Calculated properties

When dissolved Ir in Mo2C [Pbcn] (rich limits set by the pure elements or spontaneous vacancies, ignoring other compounds) is calculated with PBEsol on r²SCAN geometries (remark: the same calculation in r2SCAN missed its lab check), the Mo-rich equilibrium activation enthalpy of diffusion via V_Mo, with its most stable site as the zero of energy is 5.28 eV and the equilibrium activation energy Q for diffusion via Mo vacancies in the C-rich limit, measured from its lowest-energy site is 4.97 eV.
When Sc in solid solution in molybdenum mononitride [No. 62] (element-rich limits at μ$_{i}$ = μ$_{i}$(pure element) or where a vacancy formation energy reaches zero, other compounds neglected) is calculated with RPBE on r²SCAN geometries (remark: the same calculation in r2SCAN missed its lab check; the perfect host can distort, which makes this less sure; this route is in doubt), the Mo-rich equilibrium activation enthalpy of diffusion via V_Mo, with its most stable site as the zero of energy is 2.95 eV and the equilibrium activation energy Q for diffusion via Mo vacancies in the N-rich limit, measured from its lowest-energy site is 2.51 eV.
We ran DFT (r2SCAN) on Ru in solid solution in Al1 Mo3 [No. 223] (element-rich limits at μ$_{i}$ = μ$_{i}$(pure element) or where a vacancy formation energy reaches zero, other compounds neglected) (remark: this method missed its lab check; this route is in doubt) and found that its Mo-rich equilibrium activation enthalpy of diffusion via V_Mo, with its most stable site as the zero of energy is 6.41 eV and its equilibrium activation energy Q for diffusion via Mo vacancies in the Al-rich limit, measured from its lowest-energy site is 6.07 eV.
We ran DFT (r2SCAN) on Os in solid solution in molybdenum phosphide [No. 187] (element-rich limits at μ$_{i}$ = μ$_{i}$(pure element) or where a vacancy formation energy reaches zero, other compounds neglected) (remark: this method missed its lab check; this route is in doubt) and found that its Mo-rich equilibrium activation enthalpy of diffusion via V_Mo, with its most stable site as the zero of energy is 6.03 eV, its equilibrium activation energy Q for diffusion via P vacancies in the Mo-rich limit, measured from its lowest-energy site is 5.22 eV, its equilibrium activation energy Q for diffusion via Mo vacancies in the P-rich limit, measured from its lowest-energy site is 4.62 eV and its P-rich equilibrium activation enthalpy of diffusion via V_P, with its most stable site as the zero of energy is 9.46 eV.